Computed values

Q: What does r2SCAN+DMFT at 600 K with a fixed double counting, paramagnetic give for MnZn2As2 in R-3m (double counting: fixed, bands: r2scan, kelvin: 600)?
A: The paramagnet's gap by DMFT is 0.0 eV, the paramagnet's largest lasting local moment along one axis by DMFT is 4.28 μB and the largest instantaneous local moment along one axis by DMFT is 4.34 μB.

Q: What does PBEsol+DMFT at 600 K with a fixed double counting, paramagnetic give for Co2Zn3 in P4132 (double counting: fixed, bands: pbesol, kelvin: 600)?
A: The paramagnet's gap by DMFT is 0.0 eV, the mass enhancement by DMFT is 1.82, the electronic heat capacity coefficient γ by DMFT, per formula unit is 30.9 mJ/(mol K²), the paramagnet's largest lasting local moment along one axis by DMFT is 0.50 μB and the largest instantaneous local moment along one axis by DMFT is 1.43 μB.

Q: What does PBEsol+DMFT at 600 K with a fixed double counting, paramagnetic give for Co2Pd3 in R-3m?
A: The paramagnet's gap by DMFT is 0.0 eV, the mass enhancement by DMFT is 2.91, the electronic heat capacity coefficient γ by DMFT, per formula unit is 108.3 mJ/(mol K²), the instantaneous local moment by DMFT is 1.89 μB and the lasting local moment by DMFT is 1.45 μB.

Q: What does r2SCAN+DMFT at 600 K with a fixed double counting, paramagnetic give for NiPd4Cu3 in Im-3m (double counting: fixed, bands: r2scan, kelvin: 600)?
A: The paramagnet's gap by DMFT is 0.0 eV, the paramagnet's largest lasting local moment along one axis by DMFT is 0.53 μB and the largest instantaneous local moment along one axis by DMFT is 1.04 μB.

Experimentally, CrB2 (P6/mmm) has a band gap of 0 eV (a metal, no gap).
Task: estimate the r2SCAN+DMFT at 600 K with a fixed double counting, paramagnetic result for chromium diboride in I41/amd (double counting: fixed, bands: r2scan, kelvin: 600).
Answer: paramagnet's gap by DMFT 0.0 eV, paramagnet's largest lasting local moment along one axis by DMFT 0.78 μB and largest instantaneous local moment along one axis by DMFT 2.06 μB

Task: estimate the PBEsol+DMFT at 600 K with a fixed double counting, paramagnetic result for CaFe3 in P4mm.
Answer: paramagnet's gap by DMFT 0.0 eV, largest instantaneous local moment along one axis by DMFT 2.56 μB and paramagnet's largest lasting local moment along one axis by DMFT 2.19 μB

Q: What does r2SCAN+DMFT at 600 K with a fixed double counting, paramagnetic give for Co4Rh5Pt in P-3m1?
A: The paramagnet's gap by DMFT is 0.0 eV, the largest instantaneous local moment along one axis by DMFT is 1.68 μB and the paramagnet's largest lasting local moment along one axis by DMFT is 1.00 μB.

Task: estimate the PBEsol+DMFT at 600 K, paramagnetic result for CuV4O10 in C2/m (double counting: following, bands: pbesol, kelvin: 600).
Answer: paramagnet's gap by DMFT 0.0 eV, mass enhancement by DMFT 1.55, electronic heat capacity coefficient γ by DMFT, per formula unit 26.3 mJ/(mol K²), paramagnet's largest lasting local moment along one axis by DMFT 0.44 μB and largest instantaneous local moment along one axis by DMFT 1.54 μB

Q: What does PBEsol+DMFT at 600 K with a fixed double counting, paramagnetic give for VMn4FeC2 in P-1 (double counting: fixed, bands: pbesol, kelvin: 600)?
A: The paramagnet's gap by DMFT is 0.0 eV, the mass enhancement by DMFT is 2.36, the electronic heat capacity coefficient γ by DMFT, per formula unit is 56.6 mJ/(mol K²), the paramagnet's largest lasting local moment along one axis by DMFT is 1.54 μB and the largest instantaneous local moment along one axis by DMFT is 2.55 μB.

Q: What does r2SCAN+DMFT at 600 K with a fixed double counting, paramagnetic give for Ti3C2 MXene in P63/mmc?
A: The paramagnet's gap by DMFT is 0.0 eV, the mass enhancement by DMFT is 1.12, the electronic heat capacity coefficient γ by DMFT, per formula unit is 3.5 mJ/(mol K²), the largest instantaneous local moment along one axis by DMFT is 1.53 μB and the paramagnet's largest lasting local moment along one axis by DMFT is 0.07 μB.

Q: What does PBEsol+DMFT at 600 K with no U on the anions and a fixed double counting, paramagnetic give for Ti3Cr3GeSiSb in P-6 (double counting: fixed, bands: pbesol, kelvin: 600)?
A: The paramagnet's gap by DMFT is 0.0 eV, the mass enhancement by DMFT is 2.73, the electronic heat capacity coefficient γ by DMFT, per formula unit is 100.2 mJ/(mol K²), the paramagnet's largest lasting local moment along one axis by DMFT is 1.68 μB and the largest instantaneous local moment along one axis by DMFT is 2.62 μB.

Task: estimate the PBEsol+DMFT at 600 K, paramagnetic result for Li2NiMn2AlO8 in C2/m (double counting: following, bands: pbesol, kelvin: 600).
Answer: paramagnet's gap by DMFT 0.6 eV, paramagnet's largest lasting local moment along one axis by DMFT 2.96 μB and largest instantaneous local moment along one axis by DMFT 3.16 μB

Task: estimate the PBEsol+DMFT at 600 K with a fixed double counting, paramagnetic result for Ti4V7Al in P-3m1 (double counting: fixed, bands: pbesol, kelvin: 600).
Answer: paramagnet's gap by DMFT 0.0 eV, mass enhancement by DMFT 1.77, electronic heat capacity coefficient γ by DMFT, per formula unit 105.7 mJ/(mol K²), paramagnet's largest lasting local moment along one axis by DMFT 1.38 μB and largest instantaneous local moment along one axis by DMFT 2.33 μB

Q: What does PBEsol+DMFT at 600 K, paramagnetic give for K3SrNb2Mo2O12 in Fdd2 (double counting: following, bands: pbesol, kelvin: 600)?
A: The paramagnet's gap by DMFT is 0.0 eV, the mass enhancement by DMFT is 1.40, the electronic heat capacity coefficient γ by DMFT, per formula unit is 23.0 mJ/(mol K²), the paramagnet's largest lasting local moment along one axis by DMFT is 0.43 μB and the largest instantaneous local moment along one axis by DMFT is 1.69 μB.

Q: What does PBEsol+DMFT at 600 K with a fixed double counting, paramagnetic give for Nb2VS9 in P21/m (double counting: fixed, bands: pbesol, kelvin: 600)?
A: The paramagnet's gap by DMFT is 0.0 eV, the mass enhancement by DMFT is 1.45, the electronic heat capacity coefficient γ by DMFT, per formula unit is 7.5 mJ/(mol K²), the paramagnet's largest lasting local moment along one axis by DMFT is 0.53 μB and the largest instantaneous local moment along one axis by DMFT is 1.83 μB.

Task: estimate the PBEsol+DMFT at 600 K with J = 0.57 eV and a fixed double counting, paramagnetic result for Cr3GeC in Cmcm (j: 0.57, double counting: fixed, bands: pbesol, kelvin: 600).
Answer: paramagnet's gap by DMFT 0.0 eV, mass enhancement by DMFT 1.60, electronic heat capacity coefficient γ by DMFT, per formula unit 25.3 mJ/(mol K²), paramagnet's largest lasting local moment along one axis by DMFT 0.80 μB and largest instantaneous local moment along one axis by DMFT 2.07 μB

Task: estimate the PBEsol+DMFT at 600 K with a fixed double counting, paramagnetic result for Ta8Mn7In5 in P-4m2.
Answer: paramagnet's gap by DMFT 0.0 eV, mass enhancement by DMFT 1.11, electronic heat capacity coefficient γ by DMFT, per formula unit 20.1 mJ/(mol K²), largest instantaneous local moment along one axis by DMFT 1.76 μB and lasting local moment by DMFT 0.09 μB

Q: What does r2SCAN+DMFT at 600 K, paramagnetic give for MnTh2N3 in Immm (double counting: following, bands: r2scan, kelvin: 600)?
A: The paramagnet's gap by DMFT is 0.0 eV, the lasting local moment by DMFT is 1.99 μB and the instantaneous local moment by DMFT is 2.56 μB.

Task: estimate the PBEsol+DMFT at 600 K with a fixed double counting, paramagnetic result for Ba3Fe4Zn2As4P2 in I4mm.
Answer: paramagnet's gap by DMFT 0.0 eV, mass enhancement by DMFT 2.40, electronic heat capacity coefficient γ by DMFT, per formula unit 46.9 mJ/(mol K²), largest instantaneous local moment along one axis by DMFT 2.26 μB and paramagnet's largest lasting local moment along one axis by DMFT 1.50 μB

Q: What does PBEsol+DMFT at 600 K with a fixed double counting, paramagnetic give for ZrNb2MnFe4 in R3m (double counting: fixed, bands: pbesol, kelvin: 600)?
A: The paramagnet's gap by DMFT is 0.0 eV, the mass enhancement by DMFT is 2.03, the electronic heat capacity coefficient γ by DMFT, per formula unit is 66.2 mJ/(mol K²), the paramagnet's largest lasting local moment along one axis by DMFT is 1.37 μB and the largest instantaneous local moment along one axis by DMFT is 2.48 μB.

Q: What does PBEsol+DMFT at 600 K with a fixed double counting, paramagnetic give for TaVPt6 in P4/mmm (double counting: fixed, bands: pbesol, kelvin: 600)?
A: The paramagnet's gap by DMFT is 0.0 eV, the mass enhancement by DMFT is 1.40, the electronic heat capacity coefficient γ by DMFT, per formula unit is 18.2 mJ/(mol K²), the paramagnet's largest lasting local moment along one axis by DMFT is 0.81 μB and the largest instantaneous local moment along one axis by DMFT is 2.03 μB.

Task: estimate the PBEsol+DMFT at 600 K with a fixed double counting, paramagnetic result for Li3MgNiZn3P4 in P-43m (double counting: fixed, kelvin: 600).
Answer: paramagnet's gap by DMFT 0.5 eV, paramagnet's largest lasting local moment along one axis by DMFT 0.80 μB and largest instantaneous local moment along one axis by DMFT 1.03 μB

Q: What does r2SCAN+DMFT at 600 K with a fixed double counting, paramagnetic give for VCo8Al7 in Pm-3m (double counting: fixed, bands: r2scan, kelvin: 600)?
A: The paramagnet's gap by DMFT is 0.0 eV, the mass enhancement by DMFT is 1.46, the electronic heat capacity coefficient γ by DMFT, per formula unit is 46.0 mJ/(mol K²), the paramagnet's largest lasting local moment along one axis by DMFT is 0.21 μB and the largest instantaneous local moment along one axis by DMFT is 1.75 μB.

Q: What does PBEsol+DMFT at 600 K with a fixed double counting, paramagnetic give for Mn4NH3 in Pm-3m (double counting: fixed, bands: pbesol, kelvin: 600)?
A: The paramagnet's gap by DMFT is 0.0 eV, the paramagnet's largest lasting local moment along one axis by DMFT is 3.25 μB and the largest instantaneous local moment along one axis by DMFT is 3.47 μB.